{"formula": "CaAl2Ga2O7", "sg": "P-1", "xc": "LDA", "remark": "doubtful: it includes the strain energy of another functional's geometry", "formation energy referenced to the C2/c phases of CaGa₄O₇ and CaAl₄O₇ [meV/atom]": 3.473}